Computed values

formula, case, functional, remark, result
the aqueous cleavage of the In-P bond of In(OH)2(H2O)-PH2 (a cluster model of InP) by HF, "1 further explicit water, etchant at 1 mol/L, a path on which the metal first binds the new group", PBE0-D3(BJ)/SMD//B3LYP-D4, "this method missed its lab check; the metal has fewer neighbors than in many solids, so may react far more easily than its film; the metal may hold too few waters; ωB97M-V's barriers on metals are below measured ones", "Gibbs free energy barrier at 25 °C (largest rise from the reactants or any preceding minimum, including off-path minima) 92.5 kJ/mol; log10 of the Eyring rate constant per bond (s⁻¹) at 25 °C and 1 M etchant -3.4"
aqueous reaction between the NH2O⁻ anion and Si(SiH3)2F-H (a cluster analogue of silicon) that breaks the Si–H bond, "1 M etchant, 3 more waters treated explicitly, associative channel", PBE0-D3(BJ)/SMD//B3LYP-D4, this method missed its lab check, "Gibbs free energy barrier at 25 °C (largest rise from the reactants or any preceding minimum, including off-path minima) 66.7 kJ/mol; log10 of the Eyring rate constant per bond (s⁻¹) at 25 °C and 1 M etchant 1.1"
Si–C bond cleavage in the low-k organosilicate cluster model Si(OSiH3)(OH)2–CH3 by two HF molecules in aqueous solution, "associative mechanism, not the lowest pathway located, 3 additional explicit waters, preformed etchant complex at 1 mol/L", ωB97M-V/SMD//B3LYP-D4, this method missed its lab check, "effective activation Gibbs energy at 25 °C (maximum rise above the lowest preceding minimum, reactants included) 173.5 kJ/mol"
"aqueous hydrolysis of the Si-O bond joining SiF3 and OSi(CH3)3 in a silylated-oxide or low-k-film cluster model, with water as the only reagent", "microsolvated by 3 additional waters, in pure water, associative channel", LC-ωPBE-D3(BJ)/SMD//B3LYP-D4, this method missed its lab check, "effective activation Gibbs energy at 25 °C (maximum rise above the lowest preceding minimum, reactants included) 44.3 kJ/mol; per-bond log10 TST rate (rate in s⁻¹) in water alone at T = 25 °C 5.0"
"aqueous Ge(OH)2F-OSiH3 + H3PO4 reaction (Ge–O cleavage, SiGe oxide cluster model)", "3 extra explicit H2O, [etchant] = 1 M, associative alternative to the lowest pathway found", ωB97M-V/SMD//B3LYP-D4, this method missed its lab check, "effective activation Gibbs energy at 25 °C (maximum rise above the lowest preceding minimum, reactants included) 57.9 kJ/mol"
aqueous cleavage of the Ga-N bond of [Ga(OH)3-NH2]⁻ (a cluster model of GaN in an alkali) by F⁻, "explicit solvation by 3 further H2O, 1 mol dm⁻³ etchant, mechanism in which the metal first coordinates the new ligand", PBE0-D3(BJ)/SMD//B3LYP-D4, "this method missed its lab check; continuum solvation is poor at so high a charge; the metal has fewer neighbors than in many solids, so may react far more easily than its film; the metal may hold too few waters; ωB97M-V's barriers on metals are below measured ones", "effective activation Gibbs energy at 25 °C (maximum rise above the lowest preceding minimum, reactants included) 52.6 kJ/mol; log10 of the Eyring rate constant per bond (s⁻¹) at 25 °C and 1 M etchant 3.6"
"acidic Si–C hydrolysis (cluster: Si(OH)3-CH3, model for: low-k SiCOH, etchant: aq. H3O⁺)", "with 6 extra water molecules treated explicitly, 1 mol L⁻¹ etchant, via a dissociative pathway", r2SCAN-D4/SMD//B3LYP-D4, "this method missed its lab check; probably too high, as the hydronium must stay beside the bond", "effective activation Gibbs energy at 25 °C (maximum rise above the lowest preceding minimum, reactants included) 155.2 kJ/mol; log10 of the Eyring rate constant per bond (s⁻¹) at 25 °C and 1 M etchant -14.4"
H2SO4 attack on a WO2(OH)-OWO2OH cluster representing WO3 with W–O bond rupture in aqueous medium, "3 additional explicit water molecules, 1 M preassociated etchant, incoming ligand binds to the metal first", r2SCAN-D4/SMD//B3LYP-D4, "this method missed its lab check; the metal has fewer neighbors than in many solids, so may react far more easily than its film; the metal may hold too few waters; ωB97M-V's barriers on metals are below measured ones; forms with a further bridge, which can be much lower, were left out", "effective activation Gibbs energy at 25 °C (maximum rise above the lowest preceding minimum, reactants included) 38.7 kJ/mol; common logarithm of the transition-state theory (TST) rate per bond per second with 1 molar pre-associated etchant at 25 °C 6.0"